Calculations on ZrPtAl (space group P-62c) with DFT (r2SCAN) yield a NN Pt–Al separation of 2.58 Å and a NN Zr–Pt separation of 2.80 Å.

Calculations on BaBiO₂Cl (space group Cmcm, #63) with DFT (r2SCAN) yield a phonon free energy F_ph(50 K) of 40 meV/atom, a phonon free energy F_ph(100 K) of 35 meV/atom, a phonon free energy F_ph(200 K) of 16 meV/atom, a phonon free energy F_ph(298 K) of -13 meV/atom, a phonon free energy F_ph(600 K) of -143 meV/atom and a phonon free energy F_ph(1000 K) of -373 meV/atom.

Calculations on Cu₃GeO₄ (space group Pmn2₁, #31) with DFT (r2SCAN) yield a phonon free energy F_ph(50 K) of 55 meV/atom, a phonon free energy F_ph(100 K) of 52 meV/atom, a phonon free energy F_ph(200 K) of 39 meV/atom, a phonon free energy F_ph(298 K) of 16 meV/atom, a phonon free energy F_ph(600 K) of -90 meV/atom and a phonon free energy F_ph(1000 K) of -288 meV/atom.

With r2SCAN+U, we obtain for NdVO3 (space group P-1) a u_rms(O) along a at 298 K of 0.075 Å, an rms vibrational amplitude of O in the b direction at 298 K of 0.077 Å and an rms vibrational amplitude of oxygen in the c direction at 298 K of 0.077 Å.

With DFT (r2SCAN), we obtain for GaTaO₄ (space group C2/m, #12) (at 300 K) a phonon thermal conductivity along the a axis of 6.2 W/m·K, a lattice thermal conductivity along the b axis of 8.4 W/m·K and a lattice thermal conductivity κ_l in the c direction of 7.1 W/m·K.

Calculations on alpha-TeO₂ (space group P4₁2₁2, #92) with DFT (r2SCAN) yield a highest longitudinal piezoelectric constant e of 0.00 C m⁻², a largest longitudinal piezoelectric charge coefficient of 0.0 pC/N, a highest piezoelectric d constant for shear deformation of 9.3 pC/N, a hydrostatic charge coefficient d_h (absolute value) of 0.0 pC/N, a maximum longitudinal piezoelectric voltage coefficient of 0.0 mV m/N and a max. thickness-mode k² of 0.0 %.

Calculations on SrAu₂Te₂ (space group P-3m1, #164) (at 300 K) with r2SCAN+rVV10 yield a median mean free path of heat-carrying phonons of 10 nm, a median group velocity v_g of the heat carriers of 1.2 km s⁻¹ and a thermal-conductivity-weighted median phonon lifetime of 7.0 ps.

Calculations on CoRu (space group Pmma, #51) with DFT (r2SCAN) yield an elastic compliance S11 at 0 K of 2.44 1/TPa, an elastic compliance S22 at 0 K of 3.83 1/TPa, an elastic compliance S33 at 0 K of 3.15 1/TPa, an elastic compliance S12 at 0 K of -0.86 1/TPa, an elastic compliance S13 at 0 K of -0.34 1/TPa and an elastic compliance S23 at 0 K of -1.44 1/TPa.